Computed values

Ni3Pd3Co in R3m, no. 160 by PBEsol → formation energy from the elements 0.08 eV per atom
LaPt6Ge3Si in P-6m2, neutral Pt vacancy (4-fold site), 33-atom cell, from the pure elements by PET-MAD-S 1.6 (machine-learned potential) → formation energy 1.07 eV
Co4InSe8 in I-4m2, P substituting for Se (3-fold site), 1 in 16 by HSE06 → D(E) averaged from about 0.4 eV below to about 0.4 eV above EF 0.213 states/eV per atom
PdNb, (100)-oriented slab, thickness ≈ 9 Å, indices referred to the ordered cell, V substituted for the outermost Nb by PBEsol → net spin moment 0.19 μB per atom
LiAgPb2Te2F2 in P-4m2 by HSE12 → theoretical E_gap 1.80 eV
Al3CoRhIr(110) surface in P4mm, no. 99, film 4.2 angstroms in thickness by r2SCAN+rVV10 → γ_surf 2.47 J/m2
Al2AgMn(110) surface in P4/mmm, no. 123, film 5.9 angstroms in thickness by r2SCAN → largest local magnetic moment (spin contribution) 3.736 Bohr magnetons
CrAg2O2 in P-3m1, no. 164 by r2SCAN → D(E) averaged from about 0.4 eV below to about 0.4 eV above EF 0.352 states/eV per atom, spin polarization ratio near the Fermi energy 84.90 %, largest local magnetic moment (spin contribution) 2.444 Bohr magnetons